the short-circuited TiN(111)/wz-AlN(0001)/TiN(111) heterostructure with each electrode terminated by its Ti plane (thickness 12 cation planes, B1-TiN strained in plane to the ferroelectric, atomically sharp interfaces, monodomain) was studied in TASK on r2SCAN+rVV10 geometries (remark: the same calculation in HSE06 missed its lab check; sensitive to spin), where its n-type Schottky barrier with polarisation pointing away from the interface equals 2.72 eV, its Φ_n (P pointing toward the interface) equals 3.25 eV, its p-type Schottky barrier with polarisation pointing away from the interface equals 3.30 eV and its depth of the valence-band maximum below the electrode Fermi level (P toward the interface) equals 2.76 eV. a polar Pca2_1 ZrO₂(111) slab between the N faces of two MoN(0001) electrodes shorted together (6-cation-layer monodomain film, abrupt interfaces, NiAs-type MoN electrodes strained to match, cubic fluorite as the polarization reference) was studied in PBEsol on r2SCAN+rVV10 geometries (remark: the same calculation in HSE06 missed its lab check; an electrode reconstructed; the film became distorted at an interface), where its n-type Schottky barrier with polarisation pointing away from the interface equals 2.51 eV, its Φ_n (P pointing toward the interface) equals 2.25 eV, its p-type Schottky barrier with polarisation pointing away from the interface equals 1.34 eV and its depth of the valence-band maximum below the electrode Fermi level (P toward the interface) equals 1.59 eV. Within HSE06 band edges on the r2SCAN+rVV10 line-up, (100)-oriented t-ZrO₂ (P42/nmc) between two molybdenum (110) electrodes shorted together (8 cation planes thick, clamped to the polar phase's lattice, pseudocubic indices, fourfold axis in the plane along the polar phase's long axis, bcc Mo strained to fit the film, abrupt single-domain model) (remark: this method missed its lab check) is found to have an electron barrier height averaged over both interfaces of 1.31 eV and an average p-type Schottky barrier height of the two interfaces of 4.45 eV. the Pt(111)/wz-Al₀.₆₇Sc₀.₃₃N(0001)/Pt(111) heterostructure under short-circuit conditions (8 cation planes thick, ordered alloy with zigzag chains of the rarer cation, fcc Pt strained to fit the film, abrupt single-domain model, with Si in place of all the outermost cations at its top interface, polarized toward the top interface) was studied in RPBE on r2SCAN+rVV10 geometries (remark: the same calculation in HSE06 missed its lab check; an electrode reconstructed), where its n-type Schottky barrier with polarisation pointing away from the interface equals 1.51 eV, its Φ_n (P pointing toward the interface) equals 2.19 eV, its p-type Schottky barrier with polarisation pointing away from the interface equals 1.38 eV and its depth of the valence-band maximum below the electrode Fermi level (P toward the interface) equals 0.70 eV. Within RPBE on r2SCAN+rVV10 geometries, a shorted capacitor of polar (Pca21) HfO2 (001) between N-ended TaN(111) electrodes (8 cation planes thick, rock-salt TaN strained to fit the film, abrupt single-domain model, polarization counted from cubic fluorite) (remark: the same calculation in HSE06 missed its lab check; an electrode reconstructed) is found to have an n-type Schottky barrier with polarisation pointing away from the interface of 1.58 eV, a Φ_n (P pointing toward the interface) of 3.04 eV, a p-type Schottky barrier with polarisation pointing away from the interface of 3.09 eV and a depth of the valence-band maximum below the electrode Fermi level (P toward the interface) of 1.63 eV. the Ru/o-Hf₀.₅Zr₀.₅O₂/Ru stack in short circuit ((111)-oriented Pca2_1 film, (0001)-oriented metal) (d = 10 cation planes, ordered cation sublattice, hcp Ru strained to be commensurate with the film, one domain, abrupt junctions, P referred to the cubic fluorite parent phase) was studied in RPBE on r2SCAN+rVV10 geometries (remark: the same calculation in HSE06 missed its lab check), where its n-type Schottky barrier with polarisation pointing away from the interface equals 1.63 eV, its Φ_n (P pointing toward the interface) equals 1.84 eV, its p-type Schottky barrier with polarisation pointing away from the interface equals 2.50 eV and its depth of the valence-band maximum below the electrode Fermi level (P toward the interface) equals 2.30 eV. Within spin-polarized r2SCAN+rVV10 on geometries relaxed without spin, a short-circuited capacitor of tetragonal P4mm BaTiO₃(001) with Ni-terminated NiAl(001) electrodes (16 cation planes thick, ending in TiO2 below and BaO above, CsCl-type NiAl strained to fit the film, abrupt single-domain model, polarized toward the top interface, reached by spontaneous reversal from the opposite polarity) (remark: the same calculation in HSE06 missed its lab check; a band edge is near the Fermi level in r2SCAN+rVV10, so carriers may spill into the film) is found to have an n-type Schottky barrier with polarisation pointing away from the interface of 0.30 eV, a Φ_n (P pointing toward the interface) of 0.20 eV, a p-type Schottky barrier with polarisation pointing away from the interface of 1.92 eV and a depth of the valence-band maximum below the electrode Fermi level (P toward the interface) of 2.02 eV. Within RPBE on r2SCAN+rVV10 geometries, a shorted capacitor of tetragonal (P4mm) PbZr0.5Ti0.5O3 (001) between RuO2-ended SrRuO3(001) electrodes (17 cation planes thick, ending in PbO, ordered alloy, cubic perovskite SrRuO3 strained to fit the film, abrupt single-domain model) (remark: the same calculation in HSE06 missed its lab check; sensitive to spin) is found to have an n-type Schottky barrier with polarisation pointing away from the interface of 1.64 eV, a Φ_n (P pointing toward the interface) of 0.55 eV, a p-type Schottky barrier with polarisation pointing away from the interface of 0.86 eV and a depth of the valence-band maximum below the electrode Fermi level (P toward the interface) of 1.95 eV.